zinc blende AlN with Ca on 33.3% of the cation sites and Ta on 16.7% of the cation sites, stress-free, one quasi-random Al24Ca16Ta8N48 cell by HSE06 on r²SCAN+rVV10 geometries (remark: not checked against measurements) => valence band edge relative to the wurtzite VBM, with levels aligned at the anions 0.01 eV, CBO with respect to the wurtzite phase (anion-aligned, positive if higher than in wurtzite) -0.58 eV
dissociation of AlHCl2 into AlCl2 and H in the gas phase by B2GP-PLYP-D3(BJ)//ωB97X-D3(BJ) (remark: not checked against measurements) => bond dissociation energy D_0 3.47 eV
InGaZnO4 in a low-density amorphous state at 4.75 g/cm³, Zn atom (neighbours O at 1.89, 2.02 and 2.11 Å; H at 1.75 Å; nearest metal Ga at 2.82 Å; 1.71 Å from the defect) at an O vacancy holding one H (charge 0; as H on metal; the missing O was bonded to 1 In, 1 Ga and 1 Zn; nearest metals Zn at 1.7 Å, Ga at 1.9 Å, In at 2.8 Å, Ga at 3.2 Å and Zn at 3.7 Å) by HSE06 on r²SCAN geometries (remark: a learned potential made the glass; it may ionize in a larger cell; this form is never the stable one in HSE06) => spin-up minus spin-down s-electron count in the atomic PAW sphere 0.016 electrons, p-orbital spin population in the atom's PAW sphere 0.015 electrons, local d spin magnetization in the PAW sphere 0.004 electrons
a-SiO2 (4.1 OH/nm²), O atom (in a molecule with no bond to the surface; bonded to C; accepting 2 H bonds from O) of intact adsorbed acetone, 0.69 nm⁻² coverage by r²SCAN+rVV10 (remark: one small patch, and a learned potential made the glass; the surface is metastable, as it has a lower form; at best metastable, as a reacted form is lower) => oxygen–carbon bond length 1.23 Å, shortest H···acceptor distance among hydrogen bonds accepted from O 1.71 Å, z − z(top heavy atom of the adsorbate-free surface) -0.4 Å
the aqueous cleavage of the Zr-N bond of Zr(OH)3-NHZr(OH)3 (a cluster model of the oxidised surface of a nitride of Zr) by HCl, 3 further explicit waters, etchant at 1 mol/L, its parts already together, a path on which the metal first binds the new group by PBE0-D3(BJ)/SMD//B3LYP-D4 (remark: this method missed its lab check; no saddle was found, so a constrained structure stands in for it; includes the metal's uptake of water; the metal may hold too few waters; forms with a further bridge, which can be much lower, were left out) => ΔG‡(TS2) with respect to the separated reactants for Zr–N bond scission at 25 °C -102.9 kJ/mol
ion-pair dissociation of gaseous Mo(OH) into Mo⁺ and OH⁻ by electron impact by B2GP-PLYP-D3(BJ)//ωB97X-D3(BJ) (remark: not checked against measurements) => thermodynamic threshold (T = 0 K) 8.88 eV
BF/W(110) by optB88-vdW//rev-vdW-DF2 (remark: the same calculation in rev-vdW-DF2 missed its lab check) => formation energy relative to BH3(g), HF(g) and H2(g) -2.74 eV
Cr-substituted AlN in the layered hexagonal phase, kept flat, with Cr at 50% cation-site occupancy, fully relaxed, single Al24Cr24N48 SQS by r²SCAN (remark: not checked against measurements) => unit-cell dimension a 3.382 Å, c-axis lattice constant 4.132 Å